With HISS+SOC, we obtain for a (10-10) film of Pd6Sn2Si (about 12 Å thick (on the ordered crystal's own axes), with Ag for the outermost Pd) a work function of 4.46 eV. Calculations on a cubic Ti3Zn2O(0 0 1) slab (space group P4132, No. 213) (10.1 Å thick film) with hybrid DFT (HSE06) yield a work function of 3.69 eV. Calculations on the (10-11) surface of Sc3Zr2N4 (space group R-3m) (11.0 Å film) with vdW-DF3-opt2 yield a work function of 3.85 eV. With DFT (r2SCAN), we obtain for a tetragonal Li3UO4(1 0 0) slab (space group I4/mmm, No. 139) (6.7 Å thick film) (remark: doubtful) a work function of 2.11 eV. With DFT (PBEsol), we obtain for a tetragonal TiAuAl(1 0 0) slab (space group I4mm, No. 107) (8.8 Å thick film) a work function of 3.93 eV. With DFT-LDA, we obtain for a rhombohedral HfTa2NbC4(11-20) slab (space group R3m, No. 160) (6.3 Å thick film) a work function of 4.07 eV. With EV93, we obtain for a tetragonal KCeSe4(1 0 0) slab (space group P4/nbm, No. 125) (12.5 Å thick film) a work function of 3.46 eV. With hybrid DFT (HSE06), we obtain for the (11-20) surface of Ti4AuInC2 (space group P-6m2) (4.6 Å film) a work function of 3.66 eV.